First-principles data

AlH2(Me-amd) adsorbed on Al-terminated θ-CuAl2(001), Me-amd: N,N'-dimethylacetamidinate / detailed balance with unit sticking on optB88-vdW//rev-vdW-DF2 (remark: the same calculation in rev-vdW-DF2 missed its lab check on binding energies) / log10(kd/s⁻¹) for desorption at 200 °C: -1.8 / log10(kd/s⁻¹) for desorption at 300 °C: 2.2
gaseous MoMe(CO)2, name: dicarbonyl(methyl)molybdenum / binary-encounter-Bethe (BEB) theory on G0W0 levels//ωB97X-D3(BJ) (remark: not checked against measurements) / total ionization cross section at an incident electron energy of 50 eV: 15.7 Å² / total ionization cross section at an incident electron energy of 70 eV: 16.6 Å² / total ionization cross section at an incident electron energy of 100 eV: 16.3 Å² / total ionization cross section at an incident electron energy of 200 eV: 13.1 Å² / total ionization cross section at an incident electron energy of 500 eV: 7.83 Å² / total ionization cross section at an incident electron energy of 1000 eV: 4.78 Å²
layered hexagonal (held flat) GaN with Ca on 25% of the cation sites and Sn on 25% of the cation sites, stress-free, one quasi-random Ga24Ca12Sn12N48 cell / HSE06 on r²SCAN+rVV10 geometries (remark: not checked against measurements) / valence band edge relative to the wurtzite VBM, with levels aligned at the anions: 0.19 eV / conduction band minimum relative to that of the wurtzite phase, anion-aligned: 0.12 eV
non-crystalline Ga-Zn oxide of metal composition Ga:Zn = 1:5, O atom (bonded to 1 Ga and 2 Zn; to 1 Ga and 3 Zn without the defect; 3.72 Å from the defect) at an O vacancy holding two H (charge 0; as two H on metals; the missing O was bonded to 4 Zn; nearest metals Zn at 1.6 Å, Zn at 2.1 Å, Zn at 2.1 Å, Zn at 2.7 Å and Zn at 3.5 Å) / r²SCAN (remark: such values missed their lab check; a learned potential made the glass; includes a lasting rearrangement of the glass) / C_Q(¹⁷O): 3.13 MHz / electric-field-gradient (EFG) asymmetry η: 0.84
cubic Y2O3 (Ia-3), Cu on Y's site, charge 0, spin 1, on the Y site with 6 O at a mean 2.28 Å, about S6 symmetry, nucleus: O with 1 Cu at 2.13 Å and 3 Y at 2.28 to 2.32 Å, 2.13 Å from the atom with the most spin, mean of 6 alike / PBEsol on HSE06 geometries / ¹⁷O isotropic hyperfine coupling constant: -18.5 MHz / axial component of the ¹⁷O hyperfine tensor, (A∥ − A_iso)/2: -13.2 MHz / e²qQ/h for ¹⁷O: -4.71 MHz / site spin magnetisation (Voronoi-cell integration): 0.174 electrons
gaseous RuF(CO)3, name: tricarbonylfluororuthenium / binary-encounter-Bethe (BEB) theory on G0W0 levels//ωB97X-D3(BJ) (remark: not checked against measurements) / total ionization cross section at an incident electron energy of 70 eV: 15.4 Å² / total ionization cross section at an incident electron energy of 100 eV: 15.7 Å² / total ionization cross section at an incident electron energy of 200 eV: 13.6 Å² / total ionization cross section at an incident electron energy of 500 eV: 8.52 Å² / total ionization cross section at an incident electron energy of 1000 eV: 5.31 Å²
amorphous In-Ga oxide (In:Ga = 1:2), Ga atom (bonded to 5 O at 1.84 to 2.17 Å), defect-free, quenched sample 6 / LAK on r²SCAN geometries (remark: such values missed their lab check; a learned potential made the glass) / C_Q (e²qQ/h) of ⁷¹Ga: -12.2 MHz
LaF₃(0001) facet, reaction La* + 3 F* + 3 CH3SH(g) → La vacancy + La(SCH3)3(g) + 3 HF(g) at a top La atom (originally bonded to 9 F), 1.33 nm² cell / HSE06-D3(BJ)//r²SCAN+rVV10 (remark: r2SCAN+rVV10 missed its lab check on which materials etch) / overall reaction energy, normalised to the number of atoms removed: 8.30 eV